Computed values

Calculations on substitutional Ca on the Y site next to substitutional Ge on the Y site (Ca_Y–Ge_Y) in bixbyite yttrium oxide (charge +2, spin 1, on the Y site with 6 O at a mean 2.28 Å and the Y site with 6 O at a mean 2.28 Å, about C1 symmetry, nucleus: Y with 6 O at 2.20 to 2.46 Å, 4.7 Å from the atom with the most spin) with r2SCAN on HSE06 geometries yield a Voronoi spin population of the atom of -0.013 electrons. Calculations on the polar Pca2₁ phase of HfO2 with 6.25 cat.% La and 6.25 cat.% Ta ((001) film, 0% biaxial strain, Hf28La2Ta2O64 SQS cell, homogeneous polarization switching via the tetragonal phase) with r2SCAN+rVV10 (remark: not checked against measurements; the tetragonal structure is distorted) yield a polarization switching barrier of 56.7 meV per formula unit, a reaction energy of polarization switching, E_final − E_initial, without dopant rearrangement of -6.3 meV per formula unit and a ferroelectric polarization P_s along c, half of the total reversal 2P_s of 51.7 μC/cm².